{"compound": "Ga5As3Sb2", "space_group": "R3m", "method": "DFT-PBE", "a [Å]": 4.201, "c [Å]": 51.47, "ρ_calc [g/cc]": 5.173, "mean nearest-neighbour (NN) spacing [Å]": 2.526, "min. As–1NN distance [Å]": 2.484, "largest As–ligand distance in the first coordination shell [Å]": 2.548}
{"compound": "CsYTi2O6", "space_group": "P4/mmm", "system": "at 10 GPa", "method": "DFT-PBE", "a [Å]": 3.915, "c [Å]": 7.696, "ρ_calc [g/cc]": 5.820, "mean nearest-neighbour (NN) spacing [Å]": 2.085, "min. O–1NN distance [Å]": 1.892, "largest O–ligand distance in the first coordination shell [Å]": 1.977}
{"compound": "Ni2BaAs2", "space_group": "C2/m, monoclinic", "system": "under biaxial strain of +0.8% in the (001) plane", "method": "DFT-PBEsol", "a [Å]": 12.11, "b [Å]": 4.144, "c [Å]": 4.125, "ρ_calc [g/cc]": 6.890, "mean nearest-neighbour (NN) spacing [Å]": 2.524, "min. Ni–1NN distance [Å]": 2.316}
{"compound": "Fe3LuB4O12", "space_group": "R32, rhombohedral", "method": "PBE+U", "a [Å]": 9.588, "c [Å]": 7.618}